Simulation summary

## (101)-oriented alpha-cristobalite SiO2 with 4.9 Q3 Si-OH surface sites per nm², band of the bend of CH bonded to two C (mixed with the motion of the slab's own bonds; the 8th highest in wavenumber of 8 such; one mode per cell) at the reacting site after the step O-H* + SiPh(OMe)3 → O-SiPh(OMe)2* + MeOH, 1.6 nm² cell
DFT-PBEsol results
remark: such values missed their lab check in r2SCAN+rVV10; another conformer than in r2SCAN+rVV10; the product may have lower forms; less sure, as it couples to atoms that were held
ω_harm: 692 cm-1